Computed values

According to r²SCAN, CuFe₂O₄ (P4₁22) has a theoretical density of 5.44 g/cm3, an energy above the convex hull of competing phases of 32 meV per atom and a cohesive energy Ec of 4.91 eV atom⁻¹. Experimentally, CuFe2O4 (tetragonal spinel, I41/amd) has a density of 5.35 g/cm³ (slow cooled).

At the r²SCAN level, LiCu₂MgAlTe₄ (Pnma) shows a theoretical density of 4.97 g/cm3, an energy above the convex hull of competing phases of 47 meV per atom and a cohesive energy Ec of 3.23 eV atom⁻¹.

According to PBEsol, LaY₅W₄Sb₂O₂₄ (P2) has a theoretical density of 7.09 g/cm3 and an energy above the convex hull of competing phases of 28 meV per atom.

According to r2SCAN+rVV10, Y₂NiSiCl₂ (P3m1) has a theoretical density of 4.17 g/cm3, an energy above the convex hull of competing phases of -75 meV per atom, a cohesive energy Ec of 5.22 eV atom⁻¹ and a D(EF) of 0.30 per eV per atom.

According to r²SCAN, HfZrS3 (C2/m) has a theoretical density of 6.02 g/cm3, an energy above the convex hull of competing phases of 8 meV per atom, a cohesive energy Ec of 6.00 eV atom⁻¹ and a D(EF) of 0.43 per eV per atom.

At the r2SCAN+rVV10 level, Sm₃YPt₄O₁₄ (R3̄m) shows a theoretical density of 9.45 g/cm3 and an energy above the convex hull of competing phases of 0 meV per atom.

According to r²SCAN, CuPd7S8 (Pm) has a theoretical density of 6.39 g/cm3, an energy above the convex hull of competing phases of 18 meV per atom, a cohesive energy Ec of 3.94 eV atom⁻¹ and a D(EF) of 0.11 per eV per atom.

According to r²SCAN, Na₂Ta₃N₄ (P6₃/mmc) has a theoretical density of 9.23 g/cm3, an energy above the convex hull of competing phases of 149 meV per atom, a cohesive energy Ec of 5.97 eV atom⁻¹ and a D(EF) of 0.43 per eV per atom.

At the r²SCAN level, Tb₄Ga₁₃ (P4/mmm) shows a theoretical density of 7.84 g/cm3, an energy above the convex hull of competing phases of 49 meV per atom and a D(EF) of 0.35 per eV per atom.

At the PBEsol level, Zr2GeO6 (C2/c) shows a theoretical density of 5.99 g/cm3 and an energy above the convex hull of competing phases of 29 meV per atom.

According to r2SCAN+rVV10, K₂CaSnSe₄ (I4̄2m) has a theoretical density of 4.00 g/cm3, an energy above the convex hull of competing phases of 32 meV per atom and a cohesive energy Ec of 3.63 eV atom⁻¹.

At the r²SCAN level, RhCu₇Al₆ (R3m) shows a theoretical density of 6.61 g/cm3, an energy above the convex hull of competing phases of 30 meV per atom, a cohesive energy Ec of 4.23 eV atom⁻¹ and a D(EF) of 0.23 per eV per atom.

According to r2SCAN+rVV10, TlPrS₂ (R3̄m) has a theoretical density of 6.05 g/cm3 and an energy above the convex hull of competing phases of -5 meV per atom.

According to r²SCAN, Ac2Ti2O7 (Cmc21) has a theoretical density of 7.51 g/cm3 and a cohesive energy Ec of 6.94 eV atom⁻¹.

At the r²SCAN level, Ca5Ir2ICl (R3m) shows a theoretical density of 4.77 g/cm3, an energy above the convex hull of competing phases of 229 meV per atom, a cohesive energy Ec of 3.81 eV atom⁻¹ and a D(EF) of 0.23 per eV per atom.

At the r2SCAN+rVV10 level, AgCu₉Be₅Si₅Te₂₀ (I4̄) shows a theoretical density of 5.67 g/cm3, an energy above the convex hull of competing phases of 24 meV per atom and a cohesive energy Ec of 3.52 eV atom⁻¹.